DFT results

Compound & Symmetry & Case & Functional & Remark & Result \\
\hline
As₂Zn₃ & #164 & - & hybrid DFT (HSE06) & - & average DOS within approximately ±0.2 eV of the Fermi level 0.143 states/eV per atom \\
HfZr3Sb2P2 & P3m1 & - & HSE12s+SOC & - & average DOS within approximately ±0.2 eV of the Fermi level 0.192 states/eV per atom \\
AsGa₂In₂Sb₃ & #166 & -2.25% strain along [0001], no Poisson relaxation & DFT (LDA) & doubtful & average DOS within approximately ±0.2 eV of the Fermi level 0.582 states/eV per atom \\
AlC₂GaTi₄ & #187 & - & LAK & - & average DOS within approximately ±0.2 eV of the Fermi level 0.329 states/eV per atom \\
rock-salt SeZn & - & - & r2SCAN-L & - & average DOS within approximately ±0.2 eV of the Fermi level 0.308 states/eV per atom; avg. Fermi velocity vF 4.250 10⁵ m/s \\
Ni₂Pd & #12 & - & DFT (r2SCAN) & - & average DOS within approximately ±0.2 eV of the Fermi level 1.215 states/eV per atom; spin polarisation near the Fermi level -79.60 %; largest atomic spin magnetic moment 0.840 μB \\
F₆MoSr & #166 & - & DFT-PBEsol & - & average DOS within approximately ±0.2 eV of the Fermi level 0.977 states/eV per atom; spin polarisation near the Fermi level 100 %; largest atomic spin magnetic moment 1.048 μB \\
Ga₄InN₂P₂Sb & #8 & - & mBEEF & - & average DOS within approximately ±0.2 eV of the Fermi level 0.108 states/eV per atom \\
CaPPd₂Si & #107 & uniaxial [100] strain of +1% & WC & - & average DOS within approximately ±0.2 eV of the Fermi level 0.445 states/eV per atom \\
CSi₄ & #141 & - & DFT (r2SCAN) & - & average DOS within approximately ±0.2 eV of the Fermi level 0.083 states/eV per atom; G_VRH 82.79 GPa; Hill-averaged Young's modulus 202.5 GPa; C11 213.3 GPa; C12 68.07 GPa; C13 76.46 GPa \\
Mn₃Nb₂Ti & #123 & - & LDA+SOC & doubtful: the average over energy may be far from the value at the Fermi level itself, and can even change the other way & average DOS within approximately ±0.2 eV of the Fermi level 0.781 states/eV per atom \\
Cr₄Fe & #87 & - & r2SCAN+SOC & - & average DOS within approximately ±0.2 eV of the Fermi level 0.797 states/eV per atom; largest atomic spin magnetic moment 2.383 μB; largest magnitude of the atomic orbital moment μL 0.040 μB \\
α′-Ag₃In & - & uniaxial [111] strain of +3.6% & MVS & - & average DOS within approximately ±0.2 eV of the Fermi level 0.288 states/eV per atom; avg. Fermi velocity vF 12.70 10⁵ m/s \\
BGe₂Mn₆ & #189 & - & DFT (LDA) & - & average DOS within approximately ±0.2 eV of the Fermi level 1.319 states/eV per atom; spin polarisation near the Fermi level -6.35 %; largest atomic spin magnetic moment 2.572 μB \\
SiGe & I-4m2 & - & AM05 & - & average DOS within approximately ±0.2 eV of the Fermi level 0.353 states/eV per atom; avg. Fermi velocity vF 13.36 10⁵ m/s \\
CmSi2 & I41/amd & - & hybrid DFT (HSE06) & doubtful: it relaxed to a cell whose proportions differ from the given one's by over 8% & average DOS within approximately ±0.2 eV of the Fermi level 0.351 states/eV per atom; spin polarisation near the Fermi level -2.16 %; largest atomic spin magnetic moment 6.848 μB \\
Ca₂Cu₃Ga₄Ni & #115 & - & r2SCAN+rVV10 & doubtful & average DOS within approximately ±0.2 eV of the Fermi level 0.418 states/eV per atom \\
CoGeNi₂ & #123 & - & DFT (LDA) & - & average DOS within approximately ±0.2 eV of the Fermi level 1.089 states/eV per atom; avg. Fermi velocity vF 1.624 10⁵ m/s; spin polarisation near the Fermi level -22.73 %; G_VRH 112.5 GPa; Hill-averaged Young's modulus 292.4 GPa; C11 349.1 GPa \\
Br₆CrCs₂ & #225 & uniaxial [110] strain of +1% & DFT (r2SCAN) & - & average DOS within approximately ±0.2 eV of the Fermi level 1.611 states/eV per atom; spin polarisation near the Fermi level 49.93 %; largest atomic spin magnetic moment 2.901 μB; E(ε) − E(0) 0.043 meV per atom; applied uniaxial stress (σ > 0 for tension) 0.093 GPa \\
Cr₂Ru & #227 & pressurized to 1.5 GPa & GAM & - & average DOS within approximately ±0.2 eV of the Fermi level 0.834 states/eV per atom \\
As₃B₂In₂N & #38 & - & DFT-PBEsol & doubtful & average DOS within approximately ±0.2 eV of the Fermi level 0.395 states/eV per atom \\
AgAu₃Cu₃In & #187 & pressurized to 3 GPa & optPBE-vdW & - & average DOS within approximately ±0.2 eV of the Fermi level 0.226 states/eV per atom \\
AuNb₆V & #38 & - & DFT-PBEsol & - & average DOS within approximately ±0.2 eV of the Fermi level 0.868 states/eV per atom \\
AsOSiV & #51 & - & DFT (r2SCAN) & - & average DOS within approximately ±0.2 eV of the Fermi level 0.297 states/eV per atom; spin polarisation near the Fermi level 66.05 %; largest atomic spin magnetic moment 2.158 μB \\